Computed values

β-Ga2O3 (C2/m, No. 12), Mg replacing Ga (Mg_{Ga}), most stable geometry for each charge state; DFT-HSE06 (remark: the supercell may bias an open shell's anisotropy; not checked against measurements); biaxial strain coefficient of the formation energy, (001) plane, tensile strain positive, charge state q = 0: -61 meV/%; dE_f/dε (uniaxial stress ∥ [100], tensile ε > 0, q = 0): -14 meV/%